Computed values

[r²SCAN] indium(III) phosphide [P6₃mc], I_2 stacking fault on (0001), with a periodicity of 48 Å (remark: not checked against measurements): calculated band gap without the fault = 1.100 eV
[rev-vdW-DF2//r2SCAN+rVV10] Mo(CO)₆ on AlN(0001) where each top Al atom carries either NH₂ (three in four) or NH₃ (one in four), adsorbed as the whole molecule, 1.00 per square nanometre (remark: not checked against measurements; the slab has an unscreened polarization field): adsorption energy (negative if bound) = -0.35 eV
[rev-vdW-DF2//r2SCAN+rVV10] crystalline AlF₃ [R-3c], etch reaction AlF3(s) + 2 pyridine(g) → AlF3(py)2(g) (py = pyridine) (remark: only r2SCAN+rVV10 has a lab check's verdict): overall reaction energy per atom removed = 0.23 eV
[a collision-limit estimate on r2SCAN-D4//PBE0-D3(BJ) with Lindemann falloff] gas-phase reaction Sc(Me-amd)Cp2 → Sc(Me-amd)Cp + Cp, Me-amd: N,N'-dimethylacetamidinate (remark: not checked against measurements): log10 of an upper bound on the rate constant in s⁻¹ (300 °C, in 100 Pa of N2) = -14.8